Simulation summary

crystal; symmetry; case; theory; remark; DOS within ~0.4 eV of EF [states/eV per atom]
CuGeAsTe; R3m; point defect C_As, 1 in every 7 substituted; HSE; -; 0.202
Au3F8; P2_1/c; point defect O_F (site 1 of 4), 6.25% O-doped; r²SCAN; doubtful: the smearing may have much effect on the result; 0.235